transition-state theory on rev-vdW-DF2//r2SCAN+rVV10 run on α-AlF3(01-12) at its sixfold-coordinated site, ligand transfer F* + BBr3 → Br* + BFBr2, which hands Br to a top Al atom (originally bonded to 6 F), 1.92 nm² supercell (remark: r2SCAN+rVV10 missed its lab check on barriers; the products lie above the transition state) finished: log10(rate/s⁻¹) per free site, from the gas at 1 Torr and 150 °C = 2.8, log10(rate/s⁻¹) per free site, from the gas at 1 Torr and 250 °C = 2.3, log10(rate/s⁻¹) per free site, from the gas at 1 Torr and 350 °C = 2.1, log10 k_ads→TS (s⁻¹) at 150 °C, adsorbed state as reactant = 6.4, log10 k_ads→TS (s⁻¹) at 250 °C, adsorbed state as reactant = 7.7, log10 k_ads→TS (s⁻¹) at 350 °C, adsorbed state as reactant = 8.6